First-principles data

crystal & space group & method & result \\
\hline
LaBN2 & R-3c & r2SCANh & calculated minimum direct band gap 3.08 eV; density 5.68 g cm⁻³; E$_{compound}$ − E$_{competing}$ phases 16 meV per atom \\
RuRhGaGe$_2$ & P-4c2, tetragonal & HSE06 & calculated minimum direct band gap 0.18 eV \\